Task: estimate the PBEsol on r2SCAN geometries result for slip by 1/3[1̄100] on the (0001) plane in hexagonal SiC (carborundum) (P6₃mc) (4H stacking, cut between the closely spaced atomic planes (glide set), biaxially compressed by 2% in the plane) (remark: not checked against measurements).
Answer: unstable stacking fault energy (relaxed only along the normal) 3301 mJ/m² and fault energy after the whole slip (relaxed only along the normal) 20.7 mJ/m²

Task: estimate the DFT (r2SCAN) result for slip by 1/3[1̄1̄23] on the (112̄2) plane in hexagonal GaN (gallium(III) nitride) (P6₃mc) (slip between atomic layers separated by 1.02 Å) (remark: not checked against measurements).
Answer: unstable stacking fault energy (relaxed only along the normal) 3331 mJ/m², fraction of the slip at the energy's maximum (relaxed only along the normal) 0.75 and greatest restoring stress (relaxed only along the normal) 37.98 GPa

Task: estimate the RPBE on r2SCAN geometries result for slip by 1/3[112̄0] on the (0001) plane in hexagonal MoC (molybdenum monocarbide) (P6̄m2) (remark: not checked against measurements).
Answer: unstable stacking fault energy (also relaxed sideways) 2034 mJ/m²

Task: estimate the PBEsol on r2SCAN geometries result for slip by 1/2[1-10] on (111) in GaP (F-43m) (in the shuffle set, under 3% compressive strain along the plane's normal, counting the work against that constant stress) (remark: not checked against measurements).
Answer: unstable stacking fault energy (also relaxed sideways) 1211 mJ/m²

Q: What does DFT (r2SCAN) give for slip by 1/2[11̄0] on the (111) plane in cubic AlSb (aluminium antimonide) (F4̄3m) (shuffle set, free-hole concentration of 10×10²⁰ cm⁻³) (remark: not checked against measurements)?
A: The unstable stacking fault energy (also relaxed sideways) is 872 mJ/m² and the fraction of the slip at the energy's maximum (also relaxed sideways) is 0.5.

Q: What does LDA on r2SCAN geometries give for slip by 1/6[112̄] on the (111) plane in cubic GaSb (gallium(III) antimonide) (F4̄3m) (glide set, n = 2×10²⁰ cm⁻³) (remark: not checked against measurements)?
A: The unstable stacking fault energy (relaxed only along the normal) is 1128 mJ/m² and the fault energy after the whole slip (relaxed only along the normal) is 50.0 mJ/m².

Q: What does PBEsol on r2SCAN geometries give for slip by 1/2[11̄0] on the (110) plane in cubic ZrN (zirconium mononitride) (Fm3̄m) (2% biaxial compressive strain in the plane) (remark: not checked against measurements)?
A: The unstable stacking fault energy (relaxed only along the normal) is 1624 mJ/m².

Q: What does LDA on r2SCAN geometries give for slip by 1/3[11̄00] on the (0001) plane in hexagonal AlN (aluminium nitride) (P6₃mc) (slip between the narrowly spaced planes (glide set), 10×10²⁰ valence-band holes per cubic centimetre) (remark: not checked against measurements)?
A: The unstable stacking fault energy (relaxed only along the normal) is 2155 mJ/m² and the fault energy after the whole slip (relaxed only along the normal) is 200 mJ/m².

Q: What does DFT (r2SCAN) give for slip by 1/2[11̄0] on the (111) plane in cubic BP (boron monophosphide) (F4̄3m) (glide-type plane, not shuffle) (remark: not checked against measurements)?
A: The unstable stacking fault energy (also relaxed sideways) is 2890 mJ/m² and the fraction of the slip at the energy's maximum (also relaxed sideways) is 0.25.

Q: What does RPBE on r2SCAN geometries give for [010](001) slip in tetragonal In (indium metal) (I4/mmm) (remark: not checked against measurements)?
A: The unstable stacking fault energy (relaxed only along the normal) is 43.7 mJ/m².

Task: estimate the DFT (r2SCAN) result for slip by 1/3[-1-123] on (11-22) in GaAs (P63mc) (between atomic planes 1.28 Å apart) (remark: not checked against measurements).
Answer: unstable stacking fault energy (also relaxed sideways) 1693 mJ/m² and fraction of the slip at the energy's maximum (also relaxed sideways) 0.75

Task: estimate the DFT (r2SCAN) result for [100](011) slip in tetragonal MoSi₂ (moly disilicide) (I4/mmm) (cut at d = 0.97 Å, in-plane biaxial strain ε∥ = +2% (tension positive)) (remark: not checked against measurements).
Answer: unstable stacking fault energy (relaxed only along the normal) 1815 mJ/m², fraction of the slip at the energy's maximum (relaxed only along the normal) 0.5 and greatest restoring stress (relaxed only along the normal) 18.98 GPa

Task: estimate the PBEsol on r2SCAN geometries result for slip by 1/3[1̄21̄0] on the (101̄0) plane in hexagonal Ge (germanium) (P6₃/mmc) (cut through the narrow interlayer gap, 1.15 Å wide) (remark: not checked against measurements).
Answer: unstable stacking fault energy (relaxed only along the normal) 1847 mJ/m²

Q: What does LDA on r2SCAN geometries give for slip by [001] on (110) in IrAl (Pm-3m) (under 3% tensile strain along the plane's normal, counting the work against that constant stress) (remark: not checked against measurements)?
A: The unstable stacking fault energy (also relaxed sideways) is 481 mJ/m².

Q: What does LDA on r2SCAN geometries give for slip by 1/2[110] on (001) in Au (Fm-3m) (remark: not checked against measurements)?
A: The unstable stacking fault energy (relaxed only along the normal) is 363 mJ/m².

Q: What does HSE06 on r2SCAN geometries give for slip by 1/2[11̄0] on the (111) plane in cubic InAs (indium(III) arsenide) (F4̄3m) (shuffle-type slip, both in-plane axes shortened by 2%) (remark: not checked against measurements; the cell has little or no gap)?
A: The unstable stacking fault energy (also relaxed sideways) is 771 mJ/m².

Q: What does DFT (r2SCAN) give for slip by [1-10] on (112) in TaAl3 (I4/mmm) (between atomic planes 2.29 Å apart) (remark: not checked against measurements)?
A: The unstable stacking fault energy (relaxed only along the normal) is 1192 mJ/m², the fraction of the slip at the energy's maximum (relaxed only along the normal) is 0.31 and the greatest restoring stress (relaxed only along the normal) is 13.73 GPa.

Task: estimate the PBEsol on r2SCAN geometries result for slip by 1/2[11̄0] on the (111) plane in cubic CdTe (cadmium(II) telluride) (F4̄3m) (glide-type plane, not shuffle) (remark: not checked against measurements).
Answer: unstable stacking fault energy (also relaxed sideways) 541 mJ/m²

Q: What does LDA on r2SCAN geometries give for [001](010) slip in orthorhombic NiGe (nickel monogermanide) (Pnma) (glide-plane interlayer distance 1.72 Å, b the shortest and c the longest cell axis) (remark: not checked against measurements)?
A: The unstable stacking fault energy (relaxed only along the normal) is 1819 mJ/m².

Q: What does DFT (r2SCAN) give for slip by 1/2[11̄0] on the (111) plane in cubic ZnS (zinc(II) sulfide) (F4̄3m) (shuffle-type slip, both in-plane axes elongated by 2%) (remark: not checked against measurements)?
A: The unstable stacking fault energy (relaxed only along the normal) is 1021 mJ/m², the fraction of the slip at the energy's maximum (relaxed only along the normal) is 0.5 and the greatest restoring stress (relaxed only along the normal) is 8.83 GPa.

Q: What does DFT (r2SCAN) give for slip by 1/2[1-10] on (111) in BN (F-43m) (in the shuffle set, with 10×10²⁰ free electrons per cm³) (remark: not checked against measurements)?
A: The unstable stacking fault energy (relaxed only along the normal) is 6804 mJ/m², the fraction of the slip at the energy's maximum (relaxed only along the normal) is 0.5 and the greatest restoring stress (relaxed only along the normal) is 84.99 GPa.

Task: estimate the DFT (r2SCAN) result for slip by 1/6[112̄] on the (111) plane in cubic Ir (iridium) (Fm3̄m) (ε⊥ = −3% (tension positive), energies as enthalpies at the resulting constant normal stress) (remark: not checked against measurements).
Answer: unstable stacking fault energy (relaxed only along the normal) 890 mJ/m², fraction of the slip at the energy's maximum (relaxed only along the normal) 0.56, greatest restoring stress (relaxed only along the normal) 16.15 GPa and fault energy after the whole slip (relaxed only along the normal) 437 mJ/m²

Task: estimate the LDA on r2SCAN geometries result for slip by 1/2[11̄1] on the (110) plane in tetragonal WSi₂ (tungsten silicide) (I4/mmm) (cut at d = 2.29 Å, in-plane biaxial strain ε∥ = −2% (tension positive)) (remark: not checked against measurements).
Answer: unstable stacking fault energy (also relaxed sideways) 2177 mJ/m²

Q: What does PBEsol on r2SCAN geometries give for slip by 1/3[1̄21̄0] on the (101̄1) plane in hexagonal Re (rhenium) (P6₃/mmc) (remark: not checked against measurements)?
A: The unstable stacking fault energy (also relaxed sideways) is 1277 mJ/m².